Computed values

r²SCAN+rVV10 with HSE06 band edges predicts that the Sb_Sn defect in wurtz-kesterite Ag2CdSnS4 (optimal growth conditions for forming the defect) (remark: further charges may be stable) has a defect formation enthalpy with the Fermi energy at midgap of 0.59 eV.
r²SCAN with HSE06 band edges gives O vacancy in alpha-Zn2V2O7 (space group C2/c) (site 8f at 0.22 0.42 0.11, in the growth that favours it most) (remark: further charges may be stable) a defect formation enthalpy with the Fermi energy at midgap of 0.10 eV.
r²SCAN+rVV10 with HSE06 band edges predicts that N on Se's site in As2Se3 (space group P-1) (site 2i at 0.32 0.78 0.89, in the growth that favours it most) (remark: further charges may be stable) has a defect formation enthalpy with the Fermi energy at midgap of 2.43 eV.
r²SCAN with HSE06 band edges predicts that the Sb_i defect in orthorhombic Cu3SbS4 (space group Pmn2_1) (optimal growth conditions for forming the defect) (remark: further charges may be stable) has a defect formation enthalpy with the Fermi energy at midgap of 2.41 eV.
r²SCAN with HSE06 band edges predicts that the Al_Mg defect in rhombohedral MgCdO2 (space group R-3m) (optimal growth conditions for forming the defect) has a defect formation enthalpy with the Fermi energy at midgap of -0.58 eV.
r²SCAN+rVV10 with HSE06 band edges gives the N_Te defect in tetragonal In2TeSe2 (space group I4_1md) (optimal growth conditions for forming the defect) a defect formation enthalpy with the Fermi energy at midgap of 4.09 eV.
r²SCAN+rVV10 with HSE06 band edges gives the Cl_i defect in orthorhombic WO2Cl2 (space group Pmc2_1) (chemical potentials set by the host's decomposition products) (remark: further charges may be stable) a defect formation enthalpy with the Fermi energy at midgap of 1.62 eV.
r²SCAN+rVV10 with HSE06 band edges predicts that the Va_Se defect in triclinic TeSe (space group P1) (at (0.5, 0.23, 0.68) on Wyckoff site 1a, growth optimized to form this defect) (remark: further charges may be stable) has a defect formation enthalpy with the Fermi energy at midgap of 1.02 eV.
r²SCAN+rVV10 with HSE06 band edges predicts that the Va_Ti defect in monoclinic Ba2TiS4 (space group P2_1/m) (optimal growth conditions for forming the defect) has a defect formation enthalpy with the Fermi energy at midgap of 1.53 eV.
r²SCAN+rVV10 with HSE06 band edges gives the O_Sb defect in cubic Ga4Sb3As (space group P-43m) (optimal growth conditions for forming the defect) a defect formation enthalpy with the Fermi energy at midgap of 2.60 eV.
r²SCAN+rVV10 with HSE06 band edges predicts that the Va_I defect in monoclinic Ba3S4I2 (space group C2/c) (chemical potentials set by the host's decomposition products) has a defect formation enthalpy with the Fermi energy at midgap of 1.04 eV.
r²SCAN+rVV10 with HSE06 band edges predicts that the Va_Se defect in monoclinic Rb2AgAs3Se6 (space group P2_1/c) (Wyckoff site 4e at 0.25, 0.58, 0.96, growth conditions giving the lowest defect formation energy) (remark: further charges may be stable) has a defect formation enthalpy with the Fermi energy at midgap of 0.72 eV.
r²SCAN with HSE06 band edges gives the Al_Si defect in monoclinic KSi2P3 (space group C2/c) (8f site at (0.25, 0.19, 0.75), most favorable growth conditions for the defect) a defect formation enthalpy with the Fermi energy at midgap of 0.53 eV.
r²SCAN with HSE06 band edges predicts that Ta on Ga's site in zinc-blende GaAs (space group F-43m) (in the growth that favours it most) has a defect formation enthalpy with the Fermi energy at midgap of 2.63 eV.
r²SCAN with HSE06 band edges gives C on Ga's site in RuGa2 (space group Fddd) (in the growth that favours it most) (remark: further charges may be stable) a defect formation enthalpy with the Fermi energy at midgap of 3.47 eV.
r²SCAN with HSE06 band edges gives the F_O defect in rhombohedral Ba6SrZr(BO3)6 (space group R-3) (18f site at (0.04, 0.87, 0.16), most favorable growth conditions for the defect) (remark: further charges may be stable) a defect formation enthalpy with the Fermi energy at midgap of 0.50 eV.